Calculated properties

Lu5Fe2In4 in Pbam, orthorhombic; PBE; net moment 0.22 μB per atom
VSnSe3S, free-standing 2D crystal, strained -0.8% along both in-plane axes; PBE; work function 5.45 eV
vacancy-ordered double perovskite cesium tellurium chloride, biaxial ε∥ = +2%, (001) plane; CHGNet 0.3.0 (machine-learned potential); energy relative to the unstrained cell 0.699 meV/atom; mean in-plane stress, positive in tension 0.164 GPa
α-cristobalite-like carbon dioxide; GW (G0W0@PBE); computed band gap 9.66 eV
MoSnS2Se2 in P3m1, trigonal; LAK (remark: doubtful: it includes the strain energy of another functional's geometry); energy of formation -0.37 eV per atom
beta-Zn2V2O7 in C2/m; WC; computed smallest direct gap 2.433 eV
IrAl5 in R-3c, rhombohedral, biaxial ε∥ = +1.6%, (0001) plane; SCAN; density of states within about 0.4 eV of the Fermi level 0.421 states/eV per atom
YScSi2O7 in C2, monoclinic, uniaxially strained by -1% along [100]; PBEsol; volume 12.1 Å³ per atom